crystal & space group & case & functional & remark & result \\
\hline
rhombohedral ordered Mg$_{0.5}$Cd$_{0.25}$Zn$_{0.25}$Se & R-3m, no. 166 & - & RPBE & - & wavenumber of the lowest-lying optical phonon at the Brillouin zone centre (negative if imaginary) 46.01 1/cm \\
orthorhombic ordered Sn$_{1.5}$Ge$_{0.5}$Pb & Imm2, no. 44 & - & DFT-PBE & - & wavenumber of the lowest-lying optical phonon at the Brillouin zone centre (negative if imaginary) 24.53 1/cm \\
GaAl2P2As & Cm & - & SevenNet-l3i5 (machine-learned potential) & - & wavenumber of the lowest-lying optical phonon at the Brillouin zone centre (negative if imaginary) 72.14 1/cm \\
orthorhombic HfScW$_2$Mo$_2$ & Imm2, no. 44 & - & PET-MAD-S 1.6 (machine-learned potential) & - & wavenumber of the lowest-lying optical phonon at the Brillouin zone centre (negative if imaginary) 131.2 1/cm \\
rhombohedral magnesium silicon nitride & R-3m, no. 166 & - & DFT-PBEsol & - & wavenumber of the lowest-lying optical phonon at the Brillouin zone centre (negative if imaginary) 283.6 1/cm; average high-frequency dielectric constant 5.141; orientationally averaged refractive index in the long-wavelength limit 2.267; signed birefringence (n$_ε$ − n$_ω$) -0.076 \\
orthorhombic BaPbZr$_2$O$_6$ & Pmm2, no. 25 & - & MACE-MPA-0 (machine-learned potential) & - & wavenumber of the lowest-lying optical phonon at the Brillouin zone centre (negative if imaginary) 41.02 1/cm \\
trigonal Cu$_2$ZnSnO$_4$ & P-3m1, no. 164 & - & rigid-ion Morse (force field) & - & wavenumber of the lowest-lying optical phonon at the Brillouin zone centre (negative if imaginary) -182.4 1/cm \\
trigonal ordered Cd$_{0.5}$Zn$_{0.5}$S$_{0.5}$Se$_{0.5}$ & P3m1, no. 156 & pressure: 2 GPa & DFT (LDA) & - & wavenumber of the lowest-lying optical phonon at the Brillouin zone centre (negative if imaginary) 39.92 1/cm \\
cubic lithium bismuthide & Fm-3m, no. 225 & uniaxially strained by -0.75% along [111] & DFT-r2SCAN & - & wavenumber of the lowest-lying optical phonon at the Brillouin zone centre (negative if imaginary) 155.9 1/cm \\
SnSi5 & I-4m2 & - & PET-OMat-S (machine-learned potential) & - & wavenumber of the lowest-lying optical phonon at the Brillouin zone centre (negative if imaginary) 86.86 1/cm \\
sulvanite-type Cu3TaSe4 & P-43m & +2.4% uniaxial strain along [111], other dimensions held & DFT-PBEsol & - & wavenumber of the lowest-lying optical phonon at the Brillouin zone centre (negative if imaginary) 75.15 1/cm; average high-frequency dielectric constant 7.305; orientationally averaged refractive index in the long-wavelength limit 2.703; signed birefringence (n$_ε$ − n$_ω$) 0.020 \\
Co3Fe & Pm-3m & - & MACE-MPA-0 (machine-learned potential) & - & wavenumber of the lowest-lying optical phonon at the Brillouin zone centre (negative if imaginary) 138.0 1/cm \\
rhombohedral ordered In$_{0.5}$Ga$_{0.5}$P$_{0.5}$As$_{0.5}$ & R3m, no. 160 & uniaxially strained by +1.5% along [0001] & GFN1-xTB (tight binding) & - & wavenumber of the lowest-lying optical phonon at the Brillouin zone centre (negative if imaginary) 37.00 1/cm \\
trigonal InAl$_5$Sb$_6$ & P3m1, no. 156 & - & DFT-PBEsol & - & wavenumber of the lowest-lying optical phonon at the Brillouin zone centre (negative if imaginary) 26.16 1/cm \\
CuPt-ordered In$_{0.5}$Ga$_{0.5}$P & R3m, no. 160 & - & DFT-PBE & - & wavenumber of the lowest-lying optical phonon at the Brillouin zone centre (negative if imaginary) 65.17 1/cm \\
orthorhombic Ca$_2$TiSnO$_6$ & Pmm2, no. 25 & - & DFT-PBEsol & - & wavenumber of the lowest-lying optical phonon at the Brillouin zone centre (negative if imaginary) 30.24 1/cm \\
1T-tin diselenide & - & uniaxially strained by +1.5% along [11-20] & revPBE+D3(BJ) & - & wavenumber of the lowest-lying optical phonon at the Brillouin zone centre (negative if imaginary) 135.5 1/cm \\
rutile manganese(II) fluoride & P4$_2$/mnm, no. 136 & +2.4% equibiaxial strain in (001) & DFT-PBEsol & not the ground state; doubtful & wavenumber of the lowest-lying optical phonon at the Brillouin zone centre (negative if imaginary) 71.06 1/cm \\
trigonal ordered Zr$_{0.5}$Ti$_{0.5}$S$_2$ & P-3m1, no. 164 & +2% equibiaxial strain in (0001) & PBE+D3(BJ) & - & wavenumber of the lowest-lying optical phonon at the Brillouin zone centre (negative if imaginary) 35.41 1/cm \\
C15 Be$_2$Ta & - & pressure: 9 GPa & DFT-r2SCAN & - & wavenumber of the lowest-lying optical phonon at the Brillouin zone centre (negative if imaginary) 190.3 1/cm \\
2H delafossite copper indium oxide & - & - & DFT-r2SCAN & - & wavenumber of the lowest-lying optical phonon at the Brillouin zone centre (negative if imaginary) 37.27 1/cm \\
C & - & sheet, +0.5% uniaxial strain in its plane, at right angles to a shortest lattice vector & GFN1-xTB (tight binding) & - & wavenumber of the lowest-lying optical phonon at the Brillouin zone centre (negative if imaginary) 769.3 1/cm \\
orthorhombic Fe$_3$PtNi$_8$ & Pmmm, no. 47 & - & EAM (force field) & - & wavenumber of the lowest-lying optical phonon at the Brillouin zone centre (negative if imaginary) 88.21 1/cm \\
rhombohedral Ge$_2$BiSbSe$_5$ & R3m, no. 160 & - & DFT (LDA) & - & wavenumber of the lowest-lying optical phonon at the Brillouin zone centre (negative if imaginary) 30.39 1/cm \\